Calculated properties

According to DFT-PBEsol, CsTiSeS2 (110) in P-1 (13.7 Å thick) has an ionization potential of 4.05 eV.
At the DFT-PBEsol level, the (10-11) surface of MgHfO3 in R-3 (4.4 Å film) shows an ionization potential of 5.55 eV.
According to DFT (LDA), MgBiO3 (11-20) in R-3 (8.4 Å thick) has an ionization potential of 6.35 eV.
At the hybrid DFT (HSE06) level, ordered Cs0.5K0.5C (010) in Pnma (5.9 Å thick) shows an ionization potential of 3.66 eV.
According to DFT (LDA), InSeO3F (010) in P21/m (10.2 Å thick) has an ionization potential of 7.30 eV.
At the DFT (r2SCAN) level, CsI4 (001) in P21/c (15.3 Å thick) shows an ionization potential of 5.67 eV.
According to hybrid DFT (HSE06), Cs3VO2S2 (100) in Imm2 (9.8 Å thick) has an ionization potential of 5.04 eV.
According to DFT (r2SCAN), RbKSe5 (010) in Cm (8.4 Å thick) has an ionization potential of 4.46 eV.
At the r²SCAN+rVV10 level, a two-dimensional crystal of SnAt2 shows an ionization potential of 5.60 eV.
At the HSE06@PBE level, LaLuO3 (11-20) in P3m1 (3.7 Å thick) shows an ionization potential of 5.75 eV.
At the BEEF-vdW level, ordered In0.8Al0.2As (100) in I-4 (19.0 Å thick) shows an ionization potential of 4.84 eV.
At the DFT (r2SCAN) level, As substituting for P in a sheet of NaAlP2Se6 (7.14% As) shows an ionization potential of 6.45 eV.
At the r²SCAN+SOC level, SrZnO2 (100) in Pnma (14.5 Å thick) shows an ionization potential of 5.19 eV.
According to DFT (r2SCAN), the (100) surface of RbCuO2 in C2/c (6.4 Å film) has an ionization potential of 2.83 eV.
According to HISS, a sheet of InSb3STe5 in Cm (2 layers) (remark: doubtful) has an ionization potential of 5.51 eV.
According to DFT-PBEsol, Si4CGe3 (11-20) in P3m1 (3.7 Å thick) has an ionization potential of 5.08 eV.